Simulation summary

According to r2SCAN ΔSCF on r2SCAN+rVV10 geometries, an F atom (in F2N; bonded to N; one of 2 alike) of reacted NF3 (split into F2N (on Ge) and F (on Ge)) on (OH + H)/Ge(100)-(2×1) (one pair per dimer, all OH on one side of the row) (0.78 nm⁻² coverage) (remark: not checked against measurements; other products may be lower) has an initial-state contribution to the F 1s core-level shift relative to F bonded to N in gas-phase NF3 of -1.10 eV.
At the r2SCAN ΔSCF on r2SCAN+rVV10 geometries level, an F atom (in F5W; bonded to W; F-W 1.87 Å) of the adsorbed product of the step WF6 → WF5* + F* on pristine Pt(111) (0.94 nm⁻² coverage) (remark: not checked against measurements; the program warned about the relaxation's electronic state; the product may have lower forms) shows a F 1s BE shift, initial-state part (adsorbate-free surface WF added, reference: F bonded to W in gas-phase WF6) of -1.42 eV.